PW91 predicts that ordered Cs0.5Rb0.5BaCl3 (P4/mmm, #123) (remark: doubtful: it includes the strain energy of another functional's geometry) has a formation energy of -2.28 eV per atom.

PET-OMAD-S (machine-learned potential) gives GaScO3 (Cm, #8) (+5.4% shear strain between [001] and [010]) an energy relative to the unstrained cell of 6.166 meV/atom and a shear stress of 3.200 GPa.

PBE+D3 predicts that SnZnO2 (P4mm, #99) (remark: doubtful) has an electron effective mass of 0.32 electron masses.

PET-MAD-S 1.6 (machine-learned potential) predicts that K2AuBi (F-43m, #216) (remark: without LO-TO splitting) has a highest zone-center phonon of 145 cm⁻¹.

PBEsol+D3(BJ) predicts that CuAu-type In0.5Ga0.5P has a formation energy of -0.24 eV per atom.

MACE-MPA-0 (machine-learned potential) gives Al5ZnO8 (F-43m) a lowest optical phonon at the zone centre (negative if imaginary) of 198.1 cm⁻¹.

PBEsol predicts that ZnC2Se2 (Pc, #7) (at 6 GPa) has a volume of 13.9 Å³ per atom.

PBEsol gives WMo2N3 (C2/m, #12) (C2/m order with 50% unlike pairs) a density of states within about 0.4 eV of the Fermi level of 0.451 states/eV per atom and an energy relative to the C2/m order with 33% unlike pairs of -1.060 meV/atom.